DFT results

1. Zn$_{3}$Mn$_{5}$O$_{8}$ (space group Pmc2$_{1}$): r2SCAN+U largest atomic moment 4.02 μB, magnetisation 0.00 T, lead of parallel spins over the best other order -105 meV per magnetic atom
2. ZnNbF$_{6}$ (space group P4$_{2}$/m): r2SCAN meta-GGA (remark: the magnetic order is undecided) largest atomic moment 0.52 μB, magnetisation 0.10 T, lead of parallel spins over the best other order 0.0 meV per magnetic atom
3. Ti$_{2}$SeS$_{2}$ (space group I4/mmm): r2SCAN+rVV10 largest atomic moment 0.56 μB, magnetisation 0.00 T, size of the spin polarisation at Fermi level 0.00 %, lead of parallel spins over the best other order -23 meV per magnetic atom
4. SrLaCrRuO$_{6}$ (space group P2$_{1}$): r2SCAN meta-GGA largest atomic moment 2.23 μB, magnetisation 0.00 T, lead of parallel spins over the best other order -94 meV per magnetic atom
5. Ba3Fe2Sc2GePO5 (space group I4mm): r2SCAN meta-GGA largest atomic moment 2.72 μB, magnetisation 0.00 T, size of the spin polarisation at Fermi level 0.00 %, lead of parallel spins over the best other order -247 meV per magnetic atom
6. ZrNbFe$_{3}$Ga (space group P$\bar{3}$m1): r2SCAN meta-GGA largest atomic moment 2.42 μB, magnetisation 0.00 T, size of the spin polarisation at Fermi level 0.00 %, lead of parallel spins over the best other order -33 meV per magnetic atom
7. CoRuBO$_{5}$ (space group P4/nmm): r2SCAN+U largest atomic moment 2.49 μB, magnetisation 0.00 T, lead of parallel spins over the best other order -38 meV per magnetic atom
8. Ag$_{2}$Ti(BF$_{4}$)F$_{7}$ (space group P$\bar{4}$): r2SCAN+rVV10 largest atomic moment 0.39 μB, magnetisation 0.00 T, lead of parallel spins over the best other order -35 meV per magnetic atom
9. Fe$_{21}$Pd$_{7}$N$_{6}$ (space group R$\bar{3}$): r2SCAN meta-GGA largest atomic moment 2.84 μB, magnetisation 1.83 T, size of the spin polarisation at Fermi level 83 %, lead of parallel spins over the best other order 57 meV per magnetic atom
10. MnO (space group P6$_{3}$/mmc): r2SCAN+U largest atomic moment 4.25 μB, magnetisation 0.00 T, lead of parallel spins over the best other order -82 meV per magnetic atom [expt.: MnO (rock-salt, Fm-3m): ordered moment 4.7 μB (for Mn)]
11. Ag$_{3}$Mn(NO$_{3}$)F$_{6}$ (space group P1): r2SCAN meta-GGA (remark: the magnetic order is undecided) largest atomic moment 2.43 μB, magnetisation 0.20 T, lead of parallel spins over the best other order 0.0 meV per magnetic atom
12. CuMoF$_{5}$ (space group C2/c): HSE06 hybrid DFT largest atomic moment 1.68 μB, magnetisation 0.00 T